DFT results

compound	case	theory	remark	gallium-69 contact hyperfine constant [MHz]	b(⁶⁹Ga) (axial hf term, A∥ = a + 2b) [MHz]
wurtzite GaN	Fe_Ga-Li_Ga pair, charge +1, spin 3, about Cs symmetry, nucleus: Ga with 4 N at 1.93 to 1.95 Å, 5.57 Å from the atom with the most spin, mean of 2 alike	PBEsol on HSE06 geometries	may be spin-contaminated; not a gapped ground state in this method; the isotropic part lacks core polarization	-12.5	0.37